Computed values

At the DFT (r2SCAN) level, hexagonal Mg$_{5}$Ag [P$\bar{6}$2m, No. 189] shows a K$_{0}$ of 48 GPa.
At the r²SCAN+U level, rhombohedral CoMoF$_{6}$ [R$\bar{3}$, No. 148] shows a Co magnetic moment of 2.65 μB and a Mo magnetic moment of -1.12 μB.
According to DFT (r2SCAN), tetragonal Sc$_{4}$Ir$_{3}$Pd [P4/mmm, No. 123] has an unscreened Drude ħω_p of 4.45 eV, a lowest unscreened intraband plasma energy over electric-field directions of 3.11 eV, a lowest plasmon energy of 11.57 eV, a plasmonic figure of merit −ε′/ε″ at 633 nm of 0.62, a total solar absorptance of an opaque surface of 39 % and a luminous transmittance of a 10 nm thick film of 40 %.
According to DFT (r2SCAN), hexagonal Sc$_{10}$Ge$_{3}$Sb$_{3}$ [P$\bar{6}$2m, No. 189] has a L* value of 73, a CIELAB red-green coordinate a* of -1, a color parameter b* of 4 and a C* value in CIELAB color space of 4.
According to r²SCAN+U, cubic Mn$_{3}$B$_{7}$O$_{13}$Br boracite has a V$_{zz}$ at the Mn nucleus of 10.7 ×10²¹ V/m², a η$_{Q}$(Mn) of 0.00, a magnitude of C$_{Q}$(Mn) of 85.7 MHz, a highest NQR transition frequency for Mn of 25.7 MHz, a V$_{zz}$ at the Br nucleus of -0.052 ×10²¹ V/m² and a η$_{Q}$(Br) of 0.00.
According to r²SCAN+rVV10 shifted to the HSE06 gap, Cs2CeI4Cl2 [C2/m] has a calculated absorption onset relative to the band gap of 0.29 eV, a direct absorption edge (α = 10 μm⁻¹) of 2.39 eV, a direct optical absorption coefficient α at λ = 589 nm of 0.037 per μm and an ideal solar cell efficiency η (thickness L = 0.5 μm, direct absorption) of 16.7 %.
According to DFT (r2SCAN), orthorhombic Pd$_{2}$Cu$_{2}$Au$_{7}$ [Immm, No. 71] has an interband contribution to ε$_{2}$ at 3 eV of 9.1 and an interband contribution to ε$_{2}$ at 5 eV of 4.9.
At the DFT (r2SCAN) level, orthorhombic Fe$_{2}$RuGe [Pmmm, No. 47] shows a first-neighbor distance r(Fe–Fe) of 2.51 angstrom and a closest Ru–Ge contact distance of 2.51 angstrom.
According to hybrid DFT (HSE06), Mg2CrBr6 [C2/m] has a calculated band gap of 2.5 eV.
According to DFT (r2SCAN), La3IrAl3Sn2 [P-62m] has a Re ε$_{r}$ at 633 nm wavelength of 9.7 and an absorptive part ε$_{2}$ of the complex permittivity for 633 nm light of 21.
At the DFT (r2SCAN) level, tetragonal Ti$_{3}$Ni$_{12}$Sn [P4/mmm, No. 123] shows an unscreened plasma frequency of 2.09 eV, a root-mean-square Fermi velocity of 4.24 ×10⁵ m/s, an interconnect figure of merit ρλ of 50.2 ×10⁻¹⁶ Ω m², a lowest plasma frequency ω$_{p}$ of 1.59 eV, a maximum plasma frequency of 2.30 eV and a best-axis ρλ of 39.2 ×10⁻¹⁶ Ω m².
According to r²SCAN+rVV10, BaCa2MnSe4 [Cmcm] has a conduction-band density-of-states effective mass of 0.71 m0, an effective density of states in the conduction band at room temperature of 1.5e+19 cm⁻³, an energy offset of the next same-spin conduction band of 0.13 eV, an effective mass (holes) of 1.5 m0, a m$_{h}$* (DOS) of 2.6 m0 and an effective density of states at the valence band edge at room temperature of 1e+20 cm⁻³.
At the r²SCAN+rVV10 level, monoclinic C$_{3}$H$_{3}$N$_{5}$O$_{4}$ [P2$_{1}$/c, No. 14] shows a m$_{n}$* at 26° to the bc-plane normal of 6.1 m0, an electron effective mass along b of 9.5 m0 and an electron effective mass along a direction 2° from [10$\bar{1}$] of 13 m0.
According to DFT (r2SCAN), Sb3O4Cl [P2/c] has a m$_{h}$* (∥ b) of 2.8 m0, a hole mass 6° off the a-axis of 2.9 m0 and a m$_{h}$* (6° from c*) of 5.6 m0.
According to r²SCAN+rVV10, trigonal ScSiTe$_{3}$ [P$\bar{3}$1m, No. 162] has a C11 of 80.7 GPa, a C12 of 18.6 GPa, a C13 of 10.1 GPa, a C33 of 28.4 GPa, a C44 of 9.8 GPa and a C15 of 4.1 GPa.
According to r²SCAN+rVV10, Ba2CaIr [Immm] has a Fermi-level density of states of 0.52 per eV per atom.